Simulation summary

[rev-vdW-DF2//r2SCAN+rVV10] ZrF4 in amorphous form, reaction Zr(acac)* + F* + Hacac(g) → Zr(acac)2* + HF(g) at a top Zr atom (originally bonded to 6 F), A = 1.39 nm² per surface cell (remark: not checked against measurements; a state may be metastable; crowded by its periodic images; one site of one small amorphous model): reaction energy of the ligand's uptake = -0.30 eV